Computed values

When PbO (I4/m) is calculated with r2SCAN+rVV10, the elastic constant (C11) is 31.0 GPa, the elastic constant (C12) is 14.2 GPa, the elastic constant (C13) is 7.3 GPa, the elastic constant (C33) is 84.2 GPa, the elastic constant (C44) is 1.3 GPa and the elastic constant (C66) is 17.6 GPa.
We ran DFT (r2SCAN) on Sn3Pd4Ge (Pm) and found that its elastic constant (C11) is 157 GPa, its elastic constant (C12) is 118 GPa, its elastic constant (C13) is 91.5 GPa, its elastic constant (C22) is 138 GPa, its elastic constant (C23) is 96.0 GPa and its elastic constant (C33) is 134 GPa.
We ran DFT (r2SCAN) on SnSr (Pnma) and found that its elastic constant (C11) is 60.6 GPa, its elastic constant (C12) is 22.1 GPa, its elastic constant (C13) is 21.2 GPa, its elastic constant (C22) is 76.3 GPa, its elastic constant (C23) is 19.6 GPa and its elastic constant (C33) is 62.3 GPa.
When Al4IrYGe2 (R-3m) is calculated with DFT (r2SCAN), the elastic constant (C11) is 175 GPa, the elastic constant (C12) is 75.2 GPa, the elastic constant (C13) is 54.6 GPa, the elastic constant (C33) is 177 GPa, the elastic constant (C44) is 59.7 GPa and the elastic constant (C14) is 11.9 GPa.
We ran DFT (r2SCAN) on ZrZnSr2S5 (Cmc2_1) and found that its elastic constant (C11) is 127 GPa, its elastic constant (C12) is 29.2 GPa, its elastic constant (C13) is 29.7 GPa, its elastic constant (C22) is 79.8 GPa, its elastic constant (C23) is 40.2 GPa and its elastic constant (C33) is 71.3 GPa.
When Al4PdSr (Pmma) is calculated with DFT (r2SCAN), the elastic constant (C11) is 135 GPa, the elastic constant (C12) is 50.0 GPa, the elastic constant (C13) is 25.7 GPa, the elastic constant (C22) is 145 GPa, the elastic constant (C23) is 42.6 GPa and the elastic constant (C33) is 54.5 GPa.
We ran DFT (r2SCAN) on ScYLa2 (Pmmm) and found that its elastic constant (C11) is 61.1 GPa, its elastic constant (C12) is 31.1 GPa, its elastic constant (C13) is 7.3 GPa, its elastic constant (C22) is 43.8 GPa, its elastic constant (C23) is 31.8 GPa and its elastic constant (C33) is 59.6 GPa.
We ran DFT (r2SCAN) on ZnPtSr2N (P2_1/m) and found that its elastic constant (C44) is 23.0 GPa, its elastic constant (C55) is 25.1 GPa, its elastic constant (C66) is 25.8 GPa, its elastic constant (C15) is 5.4 GPa, its elastic constant (C25) is 1.2 GPa and its elastic constant (C35) is 8.2 GPa.